RuH(PF$_2$)$_2$(PF$_3$)* → RuH(PF$_2$)(PF$_3$)* + PF$_2$* on Ru(0001) was studied in harmonic transition-state theory on r²SCAN+rVV10//rev-vdW-DF2 (remark: the same calculation in rev-vdW-DF2 missed its lab check on barriers; an earlier saddle may be higher), where its decadic logarithm of the forward rate coefficient in s⁻¹ at 200 °C equals 6.8, its decadic logarithm of the forward rate coefficient in s⁻¹ at 300 °C equals 7.8, its decadic logarithm of the forward rate coefficient in s⁻¹ at 400 °C equals 8.5 and its common logarithm of the rate constant of the back reaction in s⁻¹ per site, at 300 °C and unit coverages equals 9.4.